DFT results

optB88-vdW//rev-vdW-DF2 run on reaction Sc(Me-amd)Cp2(g) + 25/4 [AlH(CH3)2]2(g) → Al3Sc(s) + 2 AlCp(g) + 15/2 Al(CH3)3(g) + C2H4(g) + 2 HCN(g) + 13/2 H2(g) + 5/2 CH4(g), Me-amd: N,N'-dimethylacetamidinate (remark: this method missed its lab check, putting depositions too far uphill) finished: electronic energy change of the reaction, ΔE = 10.93 eV, reaction free energy at 200 °C with each gas at 1 bar = 0.63 eV, reaction free energy at 300 °C with each gas at 1 bar = -1.31 eV, reaction free energy at 400 °C with each gas at 1 bar = -3.24 eV
HISS run on C_O defect near the interface between amorphous HfO₂ and the amorphous InGaZn₄O₇ beneath it, depth in a-HfO₂ = 0.2 Å, relative to interface 1 (remark: one site in one model; a metastable level in HSE06; the same calculation in HSE06 missed its lab check) finished: (-1/-2) charge transition level above the VBM of amorphous InGaZn₄O₇ = 3.04 eV
LAK on r2SCAN geometries run on amorphous Ga2O3, Ga atom (bonded to 4 O; 3.27 Å from the defect) at an O vacancy (charge 0; the missing O was bonded to 3 Ga; nearest metals Ga at 1.6 Å, Ga at 1.8 Å, Ga at 2.1 Å, Ga at 3.1 Å and Ga at 3.3 Å) (remark: such values missed their lab check; a learned potential made the glass) finished: ⁷¹Ga quadrupole coupling constant (C_Q) = 18.2 MHz
r²SCAN run on cubic Y₂O₃ (Ia3̄), V_O-N_O associate, charge state -1, C1 symmetry finished: ⟨d(N–Y)⟩ over 3 Y neighbors of the defect N = 2.225 Å, net spin magnetic moment = 0 μB
r2SCAN+rVV10 run on HfF₄(100) slab, ligand transfer F* + SiCl3(CH3) → Cl* + SiFCl2(CH3), which hands Cl to a top Hf atom (originally bonded to 6 F), 1.52 nm² surface cell (remark: this method missed its lab check on barriers) finished: E_a from the adsorbed state = 0.86 eV, E_TS relative to the separated reactants = 0.09 eV, backward barrier from the adsorbed product state = 0.95 eV
r2SCAN+rVV10 run on Ta_2 cluster on the bare TiSi₂(001) surface of the C54 phase, most stable structure found, including reactions with the surface (remark: may include a change of the surface itself; it reacts with the surface, and a lower structure may well be missing; the thin slab distorts; the surface is metastable, as it has a lower form) finished: minimum intra-cluster Ta-Ta bond length = 2.94 Å, shortest distance to a surface Si atom = 2.57 Å, cluster net charge from Bader analysis = 1.17 e, net Hirshfeld spin moment of the cluster = 0.0 μB, cluster–support adhesion energy, E_adh (gas-phase cluster fixed in the adsorbed geometry as reference, positive for binding) = 15.11 eV
PBEsol (partly with r2SCAN force constants) + T-matrix and Boltzmann transport run on bixbyite In₂O₃ (Ia3̄), point defect Cd_In, In(C2) site, q = -1, without phonon-carrier scattering, n_def = 1e20 cm⁻³ (remark: the same calculation in r2SCAN missed its lab check on dopants that give free carriers; the defect's scattering is probably a little low) finished: lattice thermal conductivity κ_L at 300 K including only the force-constant perturbation of the defect = 12.3 W/(m·K)
RPBE//rev-vdW-DF2 run on CH₂CH(CH₂)O* dissociation to CH₂CH(CH)O* + H* at the (100) surface of iridium (remark: not checked against measurements) finished: reaction energy relative to isolated adsorbed species, without coadsorbate interactions = 0.01 eV
r²SCAN run on non-crystalline In-Zn oxide of metal composition In:Zn = 1:5, Zn atom (bonded to 4 O; 2.85 Å from the defect) at an O vacancy (charge 0; the missing O was bonded to 2 In and 2 Zn; nearest metals Zn at 1.7 Å, In at 1.9 Å, In at 2.3 Å, Zn at 2.3 Å and Zn at 2.9 Å) (remark: such values missed their lab check; a learned potential made the glass; it may ionize in a larger cell) finished: C_Q(⁶⁷Zn) = -16.0 MHz, quadrupolar asymmetry parameter η_Q = 0.40
HSE06 run on 4H-SiC (P6₃mc), S_C-Ga_Si associate, 4H polytype, charge 0, spin 1/2, on the hexagonal site of C and the hexagonal site of Si, about C1 symmetry, nucleus: C with 4 Si at 1.84 to 1.89 Å, 1.84 Å from the atom with the most spin (remark: may not be the lowest state of this charge; the cell is far too small for this state; sensitive to the k-mesh) finished: Voronoi spin population of the atom = 0.015 electrons, spin-up minus spin-down s occupation in the atom's PAW sphere = 0.005 electrons, l = 1 component of the spin population in the atom's PAW sphere = -0.005 electrons
RPBE on r2SCAN geometries run on NbN (P-6m2), dissolved Ge, rich limits set by the pure elements or spontaneous vacancies, ignoring other compounds (remark: the same calculation in r2SCAN missed its lab check) finished: Q (V_Nb mechanism, equilibrium, Nb-rich, from the most stable site) = 5.55 eV, equilibrium activation energy for diffusion by the Nb vacancy mechanism, relative to its most stable site (N-rich limit) = 3.17 eV
RPBE run on individual Cl atom on the (100) surface of Fe (remark: the same calculation in r2SCAN+rVV10 missed its lab check on barriers) finished: adatom migration barrier for hopping in the most favourable direction = 0.061 eV